DFT results

(101) surface of α-cristobalite SiO2 with 4.9 Q³ silanols/nm², band of the bend of OH bonded to Si (mixed with the rock of CH3 bonded to N; antisymmetric N-C stretch of CH3 bonded to N; the higher in wavenumber of 2 such; one mode per cell) at the reacting site before the step O-Hf(C5H5)(NMe2)2* → O-HfH(C5H5)(NMe2)* + MeN=CH2 (earlier: HfCp(NMe2)3 binds at O-H and loses NMe2 as HNMe2), lateral cell size 1.6 nm² by r2SCAN+rVV10 (remark: not checked against measurements) => IIR per cell (E ⊥ surface) 50 km/mol